Computed values

- bare rutile SnO2(110), etch step SF4(g) → F (on 1 Sn) + SF3 (on 1 O) (SF4 breaking its S-F bond), 1.29 nm² cell: r2SCAN+rVV10 (remark: not checked against measurements; sensitive to the slab's thickness) reaction energy (from the separated reactants to the product) -2.10 eV
- Si–Br bond-breaking reaction of Si(SiH3)3–Br, a cluster model for Si following halogen-based etching, with HF2⁻(aq), no added explicit waters, c(etchant) = 1 mol dm⁻³, via an associative pathway: DLPNO-CCSD(T)/CBS//B3LYP-D4 plus ωB97M-V/SMD solvation (remark: this method missed its lab check; the change with temperature is unreliable; rough, as its top isn't a saddle; with so few waters the barrier may be far off) log10 of the Eyring rate per bond in s⁻¹ (80 °C, 1 mol/L of etchant) 7.8
- Zn3MgSe4 (space group P-43m), Gd substituting for Zn (GdZn), alloy with an ordered atomic arrangement: HSE06 (remark: this method missed its lab check) highest stable charge 1 e, lowest stable charge 0.00 e
- amorphous Si3N4 surface terminated with 4.3 NH2 and 4.3 NH per nm², etch step (*N)3SiF + HF(g) + HF(g) → (*N)2SiF2 + *NH + HF(g) (HF breaking the Si-N back bond, with a second HF as the proton's relay), cleavage of the 1.78 Å bond of the Si initially coordinated by F at 1.60 Å and N at 1.73, 1.76 and 1.78 Å, cell area 1.16 nm²: r2SCAN+rVV10 (remark: its edge-sharing tetrahedra may be unusually reactive; one patch of a glass that a learned potential made; one site of one small amorphous model; the surface is metastable, as it has a lower form) length of the new Si-F bond in the product 1.60 Å, length of the new N-H bond in the product 1.01 Å
- titanium trialuminide (TiAl3) (space group I4/mmm), Sb substituting for Al (SbAl), most favorable crystallographically distinct site: PBEsol on r2SCAN geometries (remark: not checked against measurements) solution energy (against bulk Sb and bulk Al) 0.11 eV
- zinc-blende GaAs (space group F-43m), Ga on As's site next to S on As's site, charge +1, spin 1, about Cs symmetry, nucleus: Ga with 3 As at 2.43 to 2.47 Å and 1 Ga at 2.52 Å, 2.52 Å from the atom with the most spin, mean of 2 alike: PBEsol on HSE06 geometries (remark: the ground state is unsure) net spin on the atom (in its Voronoi cell) 0.147 electrons
- Si3H8 adsorbate on a C54-type TiSi2(111) slab with Si termination and 3.7 preadsorbed N(CH3)2 per nm², surface cell area 1.36 nm²: optB88-vdW//rev-vdW-DF2 (remark: the same calculation in rev-vdW-DF2 missed its lab check on clean surfaces; an adsorbed state may be short-lived; it may split as it lands) adsorption energy (negative if bound) -0.58 eV
- gaseous As(NHMe)3, name: tris(methylamino)arsine: r2SCAN-D4//ωB97X-D3(BJ) (remark: not checked against measurements) vertical ionization energy 7.66 eV, adiabatic ionization energy 7.26 eV
- reaction [Rh(H2O)6]³⁺ + SO4²⁻ ⇌ [Rh(SO4)(H2O)5]⁺ + H2O in aqueous solution, ligand, in any protonation state: sulfate: DLPNO-CCSD(T)/CBS//B3LYP-D4 plus ωB97M-V/SMD solvation with no outer waters (remark: the same calculation in ωB97M-V/SMD missed its lab check; the method's mean absolute error on like measurements is 9.5 log units) log10 of the binding constant at 25 °C 23.2
- amorphous mixed oxide of indium, gallium and zinc in the atomic proportions 5:1:6, In atom (bonded to 5 O; 3.16 Å from the defect) at interstitial H (charge +1; as a hydroxyl; nearest metals Ga at 2.4 Å, In at 2.6 Å, Zn at 2.9 Å, In at 3.1 Å and In at 3.2 Å): LAK on r2SCAN geometries (remark: such values missed their lab check, which had only other elements; a learned potential made the glass) quadrupole coupling C_Q of ¹¹⁵In 297 MHz
- Ge(111) with a full layer of F, one on each top Ge atom, etch step Cl2(g) → Cl (on a further Ge) + Cl (on a further Ge), with the surface's Ge-Ge and Ge-Ge parted, and Ge-F formed (the first reaction of Cl2 near the Ge-Ge back bond of (*Ge)GeF3; once the site has reacted with 2 F2), 1.25 nm² surface cell: transition-state theory on HSE06-D3(BJ)//r2SCAN+rVV10 (remark: r2SCAN+rVV10 missed its lab check on barriers; an adsorbed atom starts beneath the surface; another bond may react more easily) log10 of the rate of crossing the barrier in s⁻¹ (from the gas at 1 Torr, per free site, 25 °C) -16.9, log10 of the rate of crossing the barrier in s⁻¹ (from the gas at 1 Torr, per free site, 250 °C) -8.6, log10 of the rate of crossing the barrier in s⁻¹ (from the gas at 1 Torr, per free site, 600 °C) -4.0, log10 of the rate constant of crossing the barrier in s⁻¹ (from the adsorbed state, 25 °C) -8.8, log10 of the rate constant of crossing the barrier in s⁻¹ (from the adsorbed state, 250 °C) 0.3
- bare m-HfO2(001) surface, Si atom (in C3H9Si; bonded to 3 C, and to O of the surface) of reacted SiHMe3 (split into C3H9Si (on Hf and O) and H (on Hf)), at a coverage of 0.95/nm²: HSE06 ΔSCF on r2SCAN+rVV10 geometries (remark: not checked against measurements; the surface is metastable, as it has a lower form; other products may be lower) core-level Si 2p3/2 binding-energy shift (relative to Si bonded to H and 3 C in gaseous SiHMe3) 0.61 eV
- beta-gallia (space group C2/m), Zn-N pair (ZnGa–NO), charge +3, spin 1/2, on the Ga site with 4 O at a mean 1.84 Å and the O site with 3 Ga at a mean 1.91 Å, about Cs symmetry, nucleus: O with 3 Ga at 1.81 to 1.95 Å, 3.04 Å from the atom with the most spin: DD-PBE0 on HSE06 geometries isotropic ¹⁷O hyperfine coupling a -3.67 MHz, axial ¹⁷O hyperfine coupling b (A∥ = a + 2b) -1.56 MHz, quadrupole coupling eQVzz/h of ¹⁷O 6.67 MHz, net spin on the atom (in its Voronoi cell) 0.005 electrons
- non-crystalline Ga-Zn oxide of metal composition Ga:Zn = 2:1, O atom (bonded to 2 Ga and 1 Zn; 3.55 Å from the defect) at interstitial H (charge -1; as a hydroxyl; nearest metals Zn at 2.3 Å, Ga at 2.4 Å, Ga at 2.5 Å, Ga at 2.7 Å and Ga at 2.8 Å): HSE06 on r2SCAN geometries (remark: such values missed their lab check; a learned potential made the glass; metals trap two of the electrons; includes a lasting rearrangement of the glass) quadrupole coupling C_Q of ¹⁷O 3.89 MHz
- F⁻-induced Si–O bond scission in the SiO2 model cluster Si(OSiH3)F2-OSiH3 in water, associative alternative to the lowest reaction path identified, at 1 M etchant with 2 more explicit waters: ωB97M-V/SMD//B3LYP-D4 (remark: this method missed its lab check; rough, as a constrained structure stands in for a saddle) Gibbs energy barrier at 25 °C (largest rise from the reactants or any minimum reached first) 64.7 kJ/mol
- clean Cu(111) + 6.1 F/nm², recoil ejection of CuF from the surface, kick along the outward normal to the group CuF as a whole with ligands that it shared with its neighbours, which has 9 Cu-Cu and 2 F-Cu bonds to the surface and whose Cu lies 1.44 Å below the highest atom, 0.66 nm² cell at 0 K: r2SCAN (remark: this method missed its lab check on differences between elements' cohesive energies) frozen-atom removal energy (to take neutral CuF far away with every atom frozen) 4.98 eV